Computed values

formula	case	method	remark	ground-state intrinsic atomic orbital (IAO) charge on the silicon atom [e]
Al2O3 film on (0001)-oriented 4H-SiC	Si atom (bonded to 1 H at 1.76 Å and 3 C at 1.83 to 1.87 Å; bonded to the added H; 6.1 Å into the 4H-SiC from the interface at the Si face (0001) of 4H-SiC) at interstitial H (charge +1; 4.6 Å into the 4H-SiC from the interface at the Si face (0001) of 4H-SiC) in a stack	HSE06	one small model of the interface	1.13
SiO2-capped Si0.75Ge0.25(001) pseudomorphically strained to silicon	Si atom (bonded to 3 Si at 2.35 to 2.43 Å; 2.0 Å from the defect's centre; 6.6 Å into the Si0.75Ge0.25 from the interface) at a Ge vacancy (charge -1; spin moment 1 μB; 7.7 Å into the Si0.75Ge0.25 from the interface) in a stack	HSE06	one small model of the interface; the alloy is an ordered stand-in	-0.09
GaN with SiO2 films on its polar faces	added Si atom (bonded to 3 N at 1.77 to 1.81 Å; 0.8 Å into the GaN from the interface at the Ga face (0001) of GaN) at a Ga dangling bond (backed by three N) with Si in place of the Ga (charge +1; spin moment 1 μB; 0.8 Å into the GaN from the interface at the Ga face (0001) of GaN) in a stack	HSE06	one small model of the interface	1.11
HfO2 on Si(001) with an interfacial SiO2 layer	Si atom (bonded to 1 O at 1.66 Å, 1 S at 2.13 Å and 2 Si at 2.29 to 2.31 Å; bonded to the added S; 0.8 Å into the Si from the Si/SiO2 interface at the channel's upper face) at a Si dangling bond (backed by two Si and one O) with added SH (charge 0; at the Si/SiO2 interface at the channel's upper face) in a stack	HSE06	one small model of the interface	0.73
SiO2 film on (11-20)-oriented 4H-SiC	added Si atom (bonded to 4 Si at 2.15 to 2.17 Å; 3.7 Å into the 4H-SiC from the interface) at Si on C's site (charge 0; 3.7 Å into the 4H-SiC from the interface) in a stack	HSE06	one small model of the interface	-0.27
SiO2 on Si0.5Ge0.5(001) strained to Si	Si atom (bonded to 1 O at 1.66 Å, 2 Si at 2.36 to 2.61 Å and 1 Ge at 2.40 Å; 1.4 Å from the defect's centre; 0.8 Å into the Si0.5Ge0.5 from the interface) at an O vacancy (charge 0; 0.4 Å into the Si0.5Ge0.5 from the interface) in a stack	HSE06	one small model of the interface; the alloy is an ordered stand-in	0.58
SiO2/Si(001) under 1.5% biaxial tension	Si atom (bonded to 3 Si at 2.35 to 2.52 Å; 2.1 Å from the defect's centre; 8.6 Å into the Si from the interface) at a Si vacancy (charge 0; 7.6 Å into the Si from the interface) in a stack	HSE06	one small model of the interface	0.01
SiO2 on the Si3N4 substrate	Si atom (bonded to 3 O at 1.59 to 1.62 Å and 1 N at 1.69 Å; 4.2 Å from the defect's centre; 0.4 Å into the amorphous SiO2 from the interface) at interstitial O (charge +1; spin moment 1 μB; 0.6 Å into the amorphous Si3N4 from the interface) in a stack	HSE06	one small model of the interface	1.73
Si4O5N2/Si(001)	Si atom (bonded to 2 O at 1.58 to 1.64 Å and 2 N at 1.74 to 1.77 Å; bonded to the added O; 2.0 Å into the amorphous Si4O5N2 from the interface) at a Si dangling bond (backed by two N and one O) with added O (charge -1; 2.7 Å into the amorphous Si4O5N2 from the interface) in a stack	HSE06	one small model of the interface	1.66
monoclinic HfO2(001) film on an amorphous SiO2 substrate	Si atom (bonded to 3 O at 1.70 to 1.91 Å; 0.0 Å from the defect's centre; 1.4 Å into the amorphous SiO2 from the interface) at a regular Si atom (as a self-trapping site) (charge -2; 1.4 Å into the amorphous SiO2 from the interface) in a stack	HSE06	one small model of the interface; atoms move off their sites	0.83
Si3N4 on the polar faces of Al0.25Ga0.75N	Si atom (bonded to 2 N at 1.81 to 1.85 Å and 2 Si at 2.25 to 2.32 Å; 1.1 Å from the defect's centre; 3.7 Å into the amorphous Si3N4 from the interface at the N face (000-1) of Al0.25Ga0.75N) at an N vacancy (charge -1; 3.7 Å into the amorphous Si3N4 from the interface at the N face (000-1) of Al0.25Ga0.75N) in a stack	HSE06	one small model of the interface	0.63
Hf0.5Zr0.5O2 on Si(001) with an interfacial SiO2 layer	Si atom (bonded to 1 H at 1.45 Å and 3 O at 1.61 to 1.71 Å; bonded to the added H; 1.2 Å into the amorphous SiO2 from the SiO2/Hf0.5Zr0.5O2 interface nearest the channel's lower face) at interstitial H (charge -1; 2.2 Å into the amorphous SiO2 from the SiO2/Hf0.5Zr0.5O2 interface nearest the channel's lower face) in a stack	HSE06	one small model of the interface	1.51